{"formula": "an O vacancy with Mg in place of Hf beside it near the interface of amorphous HfO2 on amorphous SiO2", "case": "0.3 Å into the amorphous HfO2 from interface 1", "xc": "r²SCAN", "remark": "one site in one model; shallow levels aren't counted", "lowest-formation-energy charge state with the Fermi level at the valence band edge of amorphous HfO2 [e]": 0.00, "q at EF = E_CBM of amorphous HfO2 [e]": -2}
{"formula": "an O vacancy near the interface of amorphous HfO2 on amorphous Al2O3", "case": "0.9 Å into the amorphous HfO2 from interface 1, at a site bonded to 1 Al + 2 Hf", "xc": "HSE", "remark": "one site in one model; shallow levels aren't counted; the defect moves or rebonds away from this site; a lower structure may be missing", "lowest-formation-energy charge state with the Fermi level at the valence band edge of amorphous HfO2 [e]": 2, "q at EF = E_CBM of amorphous HfO2 [e]": 0.00}